Calculated properties

| Crystal | System | Functional | Remark | Result |
|---|---|---|---|---|
| Ir(CH2CHCH2)2(ads) on Ir(100) | - | r²SCAN+rVV10//rev-vdW-DF2 | the same calculation in rev-vdW-DF2 missed its lab check | formation energy (against Ir(s), CH4(g) and H2(g)) 3.81 eV |
| CH2CCH(ads) on Rh(100) | - | optB88-vdW//rev-vdW-DF2 | the same calculation in rev-vdW-DF2 missed its lab check | formation energy (against CH4(g) and H2(g)) 2.15 eV |
| HCOO adsorbed on Ru(0001) precovered with 2.0 CH2CHCHCH2 per nm² | 1.02 nm² cell | rev-vdW-DF2 | this method missed its lab check on clean surfaces | formation energy (against H2O(g), CH4(g) and H2(g)) 0.69 eV; change in adsorption energy from the clean surface (positive if weaker) 0.01 eV |
| H adatom on Al/Rh-terminated RhAl(110) with 4.9 AlCl per nm² preadsorbed | 1.01 nm² cell | r²SCAN+rVV10//rev-vdW-DF2 | the same calculation in rev-vdW-DF2 missed its lab check on clean surfaces | formation energy (against H2(g)) -0.46 eV; change in adsorption energy from the clean surface (positive if weaker) 0.14 eV |
| CH2CH2I adsorbed on the Mo(110) surface precovered with 5.3 × 10^14 Br atoms/cm² | 1.12 nm² cell | optB88-vdW//rev-vdW-DF2 | the same calculation in rev-vdW-DF2 missed its lab check on clean surfaces; the layer rearranges into a higher form than its reference, and a lower one may exist; an adsorbed state may be short-lived | formation energy (against CH4(g), HI(g) and H2(g)) 1.02 eV; change in adsorption energy from the clean surface (positive if weaker) 0.17 eV |
| Ir(CH2CHCH)* on Si-terminated IrSi(011) (b < a < c) at a preadsorbed Si coverage of 15.3 nm⁻² | 1.57 nm² cell | optB88-vdW//rev-vdW-DF2 | the same calculation in rev-vdW-DF2 missed its lab check on clean surfaces; the surface itself rearranges; the layer is metastable | formation energy (against Ir(s), CH4(g) and H2(g)) 1.46 eV |